Compound	Symmetry	Method	Average interband ε₂ between 800 and 2500 nm
YFeRuB2 (yttrium iron ruthenium boride)	I-4m2	r2SCAN	31
TiNiSi-type YbPdSb	-	r2SCAN	20